DFT results

cesium potassium tantalum oxide (CsKTa<sub>2</sub>O<sub>6</sub>) (Fm-3m, no. 225) by PBE0 (remark: doubtful: it includes the strain energy of another functional's geometry) → E<sub>mix</sub> (ref. KTaO<sub>3</sub> and CsTaO<sub>3</sub>, both Pm-3m) 14.06 meV atom⁻¹